ScFeNiP2 (I-4m2); r2SCAN; ρλ product along the least favorable axis: 17.6 ×10⁻¹⁶ Ω m²; spin polarization P of the electric current: 43 %
Sc3ZnC (Imma, #74); r2SCAN; ρλ product along the least favorable axis: 34.0 ×10⁻¹⁶ Ω m²
V5W2Mo5 (C2/m, #12); r2SCAN; ρλ product along the least favorable axis: 10.2 ×10⁻¹⁶ Ω m²
CrCo5Al6 (Cmmm); r2SCAN; ρλ product along the least favorable axis: 28.3 ×10⁻¹⁶ Ω m²; spin polarization P of the electric current: 37 %
Sc2Ni4GaGe3 (P-4m2, #115); r2SCAN; ρλ product along the least favorable axis: 14.9 ×10⁻¹⁶ Ω m²; spin polarization P of the electric current: 16 %
Mg2Ni3Ga (P63/mmc, #194); r2SCAN; ρλ product along the least favorable axis: 20.1 ×10⁻¹⁶ Ω m²
Hf2CS (R3m, #160); r2SCAN; ρλ product along the least favorable axis: 119 ×10⁻¹⁶ Ω m²
NbCo8 (I4/mmm); r2SCAN; ρλ product along the least favorable axis: 13.1 ×10⁻¹⁶ Ω m²; spin polarization P of the electric current: -12 %
MgHf4InN2 (P-6m2, #187); r2SCAN; ρλ product along the least favorable axis: 23.6 ×10⁻¹⁶ Ω m²
V4Rh5 (I4/mmm, #139); r2SCAN; ρλ product along the least favorable axis: 20.4 ×10⁻¹⁶ Ω m²
Zr6InSn (P-6m2, #187); r2SCAN; ρλ product along the least favorable axis: 44.7 ×10⁻¹⁶ Ω m²
Hf3Mn2In (P4/mmm); r2SCAN; ρλ product along the least favorable axis: 86.2 ×10⁻¹⁶ Ω m²
Ag13Ga2 (P-1, #2); r2SCAN; ρλ product along the least favorable axis: 13.4 ×10⁻¹⁶ Ω m²
ScHf2Pd9 (P4/mmm); r2SCAN; ρλ product along the least favorable axis: 34.8 ×10⁻¹⁶ Ω m²
ThRu2B2 (Fddd, #70); r2SCAN; ρλ product along the least favorable axis: 28.6 ×10⁻¹⁶ Ω m²
Y2MgIn2 (P4/mbm); r2SCAN; ρλ product along the least favorable axis: 20.2 ×10⁻¹⁶ Ω m²
La5Pt2Si2 (Cmce, #64); r2SCAN; ρλ product along the least favorable axis: 48.0 ×10⁻¹⁶ Ω m²; spin polarization P of the electric current: -7 %
BaMg5In7 (Imm2); r2SCAN; ρλ product along the least favorable axis: 19.8 ×10⁻¹⁶ Ω m²
Y8PdCu2 (C2/m, #12); r2SCAN; ρλ product along the least favorable axis: 31.3 ×10⁻¹⁶ Ω m²; spin polarization P of the electric current: 24 %
Sr2Pt (C2/m, #12); r²SCAN+rVV10; ρλ product along the least favorable axis: 42.4 ×10⁻¹⁶ Ω m²
Sr8In2Si (Immm, #71); r2SCAN; ρλ product along the least favorable axis: 131 ×10⁻¹⁶ Ω m²; spin polarization P of the electric current: 61 %
HfFe2Pd9 (P4/mmm, #123); r2SCAN; ρλ product along the least favorable axis: 26.8 ×10⁻¹⁶ Ω m²; spin polarization P of the electric current: 51 %
Ta5Ru6Zn (Cmmm, #65); r2SCAN; ρλ product along the least favorable axis: 16.3 ×10⁻¹⁶ Ω m²
Nb5Si2As (I4/mcm, #140); r2SCAN; ρλ product along the least favorable axis: 13.4 ×10⁻¹⁶ Ω m²